First-principles data

## Fe3Co (Pmma), (1 0 0) surface, 4.0 Å film
DFT-PBEsol results
density of states within about 0.2 eV of the Fermi energy: 1.091 states/eV per atom
spin polarisation in the vicinity of the Fermi level: -50.08 %
maximum spin magnetic moment on a single atom: 2.712 μB

## InGaSb2 (Cm), Te substituting for Sb (next to 1 Ga and 3 In), under +2% of biaxial strain in the (11-20) plane ({110} on the underlying cubic axes), 1 in 18
PBE+D4 results
remark: doubtful: it includes the strain energy of another functional's geometry
substitutional energy: -0.28 eV

## LiMg2 (P63/mmc), (0001) surface, 7.6 Å film
DFT-PBE results
work function φ: 3.81 eV

## LaThZn (Ima2)
PET-MAD-S 1.6 (machine-learned potential) results
remark: doubtful: it relaxed to a cell whose proportions differ from the given one's by over 8%
Debye temperature from elastic constants: 144.8 K

## Hf2V2CN3 (C2/m), (010) surface, 6.1 Å film
DFT (LDA) results
remark: doubtful: it includes the strain energy of another functional's geometry
surface energy σ: 3.13 J/m^2

## molysite (FeCl3) (R-3), isolated sheet, 1 layer
optB88-vdW results
remark: not the ground state
cleaving energy: 0.31 J/m^2

## MgZn2O3 (Imm2), (0 1 0) surface, 4.8 Å film
HSE06@PBE results
E_vac − E_CBM: 3.76 eV

## HfTiGeSi3 (C2)
DFT-r2SCAN results
density of states within about 0.4 eV of the Fermi energy: 0.316 states/eV per atom

## CdI2-type HfSe2, isolated sheet, 2 layers
DFT (LDA) results
ionization potential (IP): 5.69 eV

## PdHf2 (Fm-3m)
AM05 results
density of states within about 0.4 eV of the Fermi energy: 1.328 states/eV per atom

## WVO4 (Cmmm), (010) surface, 6.7 Å film
DFT (LDA) results
⟨d_NN⟩: 1.874 Å
film thickness t from the outermost nuclear positions: 6.625 Å
shortest interatomic distance d_min: 1.766 Å

## 1T-Nb2CS2 (P-3m1), isolated sheet, 1 layer
PBE+D3(BJ) results
⟨d_NN⟩: 2.329 Å
thickness d from the bottommost to the topmost atom: 5.666 Å
unit-cell parameter a: 3.246 Å

## PbGe3S4, isolated sheet
DFT (LDA) results
remark: doubtful
ionization potential (IP): 4.13 eV

## WMoTe4 (C2/m), sheet, 1 layer
HSE06@PBE results
ionization potential (IP): 4.86 eV

## In2NP (P3m1)
DFT-PBE results
density of states within about 0.2 eV of the Fermi energy: 0.120 states/eV per atom

## NbTaMo2 (I4/mmm), neutral Mo on the Ta site (Mo(Ta)), under -3% of biaxial strain in the (001) plane, 32-atom cell, from the pure elements
MACE-MPA-0 (machine-learned potential) results
formation enthalpy: 0.00 eV

## NaFeAs (P4/nmm)
DFT-PBEsol results
unit-cell parameter a: 3.868 Å
c lattice constant: 6.843 Å
experiment: a = 3.945, c = 6.997 Å (tetragonal, above structural transition at 52 K)

## Zn5S2Se2Te (Imm2), (1 0 0) surface, 6.0 Å film
optB88-vdW results
E_vac − E_CBM: 3.94 eV

## PtNiSi2 (Pmn21), (0 1 0) surface, 10.8 Å film
DFT-PBE results
density of states within about 0.2 eV of the Fermi energy: 0.337 states/eV per atom

## BaFe2S4 (I4/m)
RPBE results
remark: doubtful: it includes the strain energy of another functional's geometry
heat of formation: -0.69 eV/atom

## Hf3Ti2N5 (C2/m), P substituting for N (site 1 of 3), 1 in 15
DFT-r2SCAN results
density of states within about 0.4 eV of the Fermi energy: 0.380 states/eV per atom

## Y2CO (R-3m), F replacing O (F(O)), 1 in 7
DFT-PBEsol results
remark: doubtful: the average over energy may be far from the value at the Fermi level itself, and can even change the other way
density of states within about 0.4 eV of the Fermi energy: 0.111 states/eV per atom

## Mg2STe (P3m1), (11-20) surface, 8.6 Å film
DFT-PBEsol results
⟨d_NN⟩: 2.520 Å
film thickness t from the outermost nuclear positions: 7.439 Å
shortest interatomic distance d_min: 2.346 Å

## Fe4Ni (I4/mmm)
PET-OMat-S (machine-learned potential) results
lowest zone-centre optic mode frequency (negative when imaginary): 155.3 cm^-1